DFT results

According to r2SCAN meta-GGA, tetragonal Ru$_{2}$CeSi$_{2}$ (I4/mmm, No. 139) has an E$_{form}$ of -0.94 eV/atom.
At the the study of a defect in HSE06 (with r²SCAN+rVV10's lattice and size correction) level, interstitial H in CsPrSe2 (R-3m) (remark: 4f levels left out) shows a HSE06 defect acceptor level above the VBM of 1.65 eV, an ionisation energy of the defect's deepest level with respect to the nearer band edge (HSE06) of 0.97 eV, a H$_{i}$ donor depth below the CBM, calculated with the HSE06 hybrid functional of 0.97 eV and a HSE06 formation energy of H_i⁺ at the VBM (H$_{2}$ gas reference) of 0.31 eV.
At the r²SCAN+rVV10 level, monoclinic AlLaGe$_{2}$O$_{7}$ (P2$_{1}$/c, No. 14) shows a ρ of 5.16 g/cm^3, a decomposition energy (negative if stable) of 11 meV per atom and a cohesive energy (E$_{coh}$) of 5.99 eV/atom.
At the HSE06 hybrid DFT level, rhombohedral GaLiRb$_{2}$F$_{6}$ (R$\bar{3}$m, No. 166) shows a calculated minimum direct energy gap of 8.89 eV and a bandgap calculated with spin–orbit coupling (SOC) of 8.89 eV.